[r²SCAN] Cs4AuCuAs2 (space group C2/m), +0.75% uniaxial strain along [100] (remark: without LO-TO splitting): maximum zone-center phonon frequency (no LO-TO splitting) = 262 cm-1
[GFN1-xTB (tight binding)] InGaAl4P6 (space group P3m1): atomic volume = 22 A^3/atom
[PBEsol] ordered In0.25Ga0.25Al0.5N (space group P-42m), +0.8% biaxial strain in the (110) plane: minimum optical phonon frequency ω_min at the Γ point (imaginary modes negative) = 153.1 cm-1, average lattice thermal conductivity at 300 K = 79.42 W m⁻¹ K⁻¹, lattice thermal conductivity perpendicular to the c axis at 300 K = 86.30 W m⁻¹ K⁻¹, lattice thermal conductivity κL along c at 300 K = 65.66 W m⁻¹ K⁻¹, average κL at 300 K (isotopically pure) = 80.90 W m⁻¹ K⁻¹
[PET-OMat-S (machine-learned potential)] Rh2PtIn (space group P4/mmm): minimum optical phonon frequency ω_min at the Γ point (imaginary modes negative) = 100.1 cm-1
[PET-MAD-S 1.6 (machine-learned potential)] Cu2HgGeTe2SSe (space group Cm): minimum optical phonon frequency ω_min at the Γ point (imaginary modes negative) = 31.99 cm-1
[r2SCAN+SOC] Ti3Ru (space group Immm), -1% biaxial strain in the (001) plane: average DOS within approximately ±0.2 eV of the Fermi level = 1.006 states/eV per atom, average vF = 2.743 10⁵ m/s
[CHGNet 0.3.0+D3(BJ) (machine-learned potential)] In3Ga3Sb2P4 (space group Cm), -1.6% biaxial strain in the (001) plane: minimum optical phonon frequency ω_min at the Γ point (imaginary modes negative) = 20.35 cm-1
[HSE06] Ba2CdS3 (space group Immm): computed direct band gap = 2.776 eV